BEEF-vdW gives ErPd2In (No. 225) a density of states within about 0.2 eV of the Fermi level of 2.130 states/eV per atom, a mean Fermi velocity of 1.908 10⁵ m/s, a spin polarisation near the Fermi level of -75.96 % and a largest spin moment on one atom of 2.550 μB.
MGGAC predicts that N substituting for O ($\mathrm{N_{O}}$) (site 1 of 2) in tetragonal KNaWO$_2$F$_4$ (#129) (x_N = 12.5%) has a calculated widest gap near the Fermi level of 1.719 eV and a calculated gap between filled and empty levels of 1.719 eV.